Computed values

compound	space group	theory	result
orthorhombic Sr2PtCuIn4	Amm2, #38	r2SCAN	C11 93.0 GPa; C12 51.9 GPa; C13 24.9 GPa; C22 102 GPa; C23 41.1 GPa; C33 61.7 GPa
tetragonal Hf2NbMn	P4/mmm, #123	r2SCAN	ρλ figure of merit along the worst transport axis 26.9 ×10⁻¹⁶ Ω m²